First-principles data

a free-standing (111) film of 5 cation layers cut from non-polar orthorhombic (Pbcn) Hf0.5Zr0.5O2, indexed on a 4.9 × 5.7 × 5.2 Å cell, Hf and Zr in alternate planes, in-plane lattice relaxed, with areas as cut, bare by PBEsol on r²SCAN+rVV10 geometries (remark: not checked against measurements) → parent-crystal ΔE vs. bulk monoclinic (P21/c) 146.2 meV per cation